We ran r²SCAN, from the optical spectrum on B2 YCd (space group Pm-3m) and found that its plasma energy of the free electrons is 4.35 eV. When RbPb2Cl5 (space group I4/mcm) is calculated with DFT-PBEsol, the calculated band gap is 3.69 eV. When RbPb2Cl5 (monoclinic, P21/c) is measured, the band gap is 4.83 eV. When SrCaI2F2 (space group P4mm) is calculated with r²SCAN+rVV10, the volume is 25.2 Å³/atom. We ran r²SCAN+rVV10 on RbBF4 (space group I-42m) and found that its density is 2.81 g/cm³, its energy above competing phases is 37 meV/atom and its cohesive energy is 5.03 eV/atom. We ran r²SCAN+rVV10 on RbAlTe2 (space group I-4m2) and found that its magnetic moment is 0.00 μB/atom. When NH4IBr2 (space group P-42m) is calculated with HSE06+D3, the magnetic moment is 0.00 μB/atom. When La4Si3 (space group P-1) is calculated with DFT-r2SCAN, the magnetic moment is 0.00 μB/atom. We ran DFT-r2SCAN on NbSbO4 (space group Cc) and found that its density is 5.62 g/cm³, its energy above competing phases is 5 meV/atom and its cohesive energy is 5.69 eV/atom. Measurements on NbSbO4 (stibiocolumbite, Pna21) find a density of 5.68 g/cm³. We ran r²SCAN, for one domain at 0 K on Li2ZrTeO6 (space group R3) and found that its size of the longitudinal piezoelectric coefficient d along c is 0.6 pC/N. We ran r²SCAN, of the electrons alone, at long wavelengths on thoreaulite (SnTa2O6) and found that its refractive index is 2.360 and its birefringence is 0.191. Measurements on it find a refractive index of 2.418 (at 589 nm, middle principal value). When Li2LaAg (space group Cmcm) is calculated with DFT-r2SCAN, the density is 4.54 g/cm³, the energy above competing phases is 39 meV/atom, the cohesive energy is 2.58 eV/atom and the states at Fermi level is 0.67 per eV per atom. We ran derived from a calculation of effective masses (r²SCAN on HSE06+D3's structure, without spin-orbit coupling) on chalcopyrite CdSnP2 (space group I-42d) and found that its contrast between the electrons' and the holes' directions in r2SCAN is 1.3. When ThReB (space group P-6m2) is calculated with r²SCAN+rVV10, the formation energy is -0.14 eV/atom. When HoOCl (space group P4/nmm) is calculated with r²SCAN+D4, the density is 7.33 g/cm³ and the energy above competing phases is 13 meV/atom. When KSmO2 (space group R-3m) is calculated with PBEsol, Reuss's bound at 300 K, the Reuss bulk modulus at 300 K by PBEsol is 74 GPa. When Sr3(BO3)2 (space group R-3c) is calculated with r²SCAN+rVV10, the density-of-states mass of the electrons is 0.49 mₑ, the electron mass in the lightest direction is 0.36 mₑ, the electron mass in the heaviest direction is 0.58 mₑ, the electrons' distance to the next band at their edge is 1.14 eV, the density-of-states mass of the holes is 5.65 mₑ and the hole mass in the lightest direction is 2.04 mₑ. We ran DFT-r2SCAN on Cs3Pb2F7 (space group Cmc21) and found that its electronic permittivity is 2.60, its lowest optical vibration at Γ is 20 cm⁻¹, its highest vibration at Γ, with the longitudinal shift is 403 cm⁻¹ and its mean frequency of the polar vibrations is 64 cm⁻¹. We ran DFT-r2SCAN on Zr3Re3Si2P (space group P-62m) and found that its density is 10.74 g/cm³, its energy above competing phases is 33 meV/atom, its cohesive energy is 6.69 eV/atom and its states at Fermi level is 0.15 per eV per atom. When SrBi3 (space group I4/mmm) (wavelength: 555, thickness: 10) is calculated with r²SCAN, from the optical spectrum, the plasma energy of the free electrons is 5.60 eV. We ran r²SCAN, from the optical spectrum on W4TcSiB2 (space group I4/mcm) and found that its plasma energy of the free electrons is 4.92 eV. We ran r²SCAN+rVV10, for the best-conducting or the mean polarisation on LiIn3Bi (space group R3m) and found that its photon energy at which transitions between bands give an ε2 of 1 for the best-conducting or the mean polarisation is 0.52 eV. We ran DFT-r2SCAN on defect chalcopyrite CdGa2Se4 (space group I-4) and found that its density is 5.16 g/cm³, its energy above competing phases is -19 meV/atom and its cohesive energy is 3.16 eV/atom. Experiment gives it a density of 5.32 g/cm³ (defect chalcopyrite). When La2O2Te (space group I4/mmm) (temperature: 300, bands: hse06, carriers: holes, doping: 19) is calculated with derived from HSE06 and from r²SCAN's bands fitted to HSE06's (with spin-orbit coupling), the calculated band gap with spin-orbit coupling is 2.58 eV. We ran r²SCAN, from the optical spectrum on Nb2In7C (space group R-3m) (wavelength: 1240, thickness: 10) and found that its plasma energy of the free electrons is 5.24 eV.